Simulation summary

Q: What does r2SCAN give for interfacial Ru at coincident Rh(111)/w-AlN(000-1) (N-terminated) (solute on the most open Rh site, one per 0.75 nm², 4:3 cell match, 30° rotation, AlN strain -0.1% and -0.1%) (remark: not checked against measurements; an idealized interface, with no sites tried inside the AlN)?
A: The solute segregation energy, referenced to a substitutional site in bulk Rh (negative values favour segregation) is 0.19 eV.

Task: estimate the r2SCAN result for Cu segregant at the N-terminated Rh(111)/WC-type TaN(0001) coincidence interface (substitution at the most compressed Rh site, coverage one solute per 1.00 nm², 16 and 13 surface cells matched, relative rotation 13.9°, TaN strained 1.5% and 1.5%) (remark: not checked against measurements; an idealized interface, with no sites tried inside the TaN).
Answer: solute segregation energy, referenced to a substitutional site in bulk Rh (negative values favour segregation) -0.05 eV